Calculated properties

crystal & symmetry & system & method & remark & N(E) within ~0.2 eV of E$_F$ [states/eV per atom] \\
\hline
Ni2Si & Pnma & (001) surface, 3.5 Å film & DFT-PBEsol & doubtful & 0.395 \\
Cu$_2$TlSe$_2$ (100) & #139 & 5.7 Å thick & DFT-PBEsol & - & 0.523 \\